First-principles data

* AlInPAs (11$\bar{2}$0) surface (R3m), 6.1 Å film: HSE06@PBE calculated smallest direct gap 1.236 eV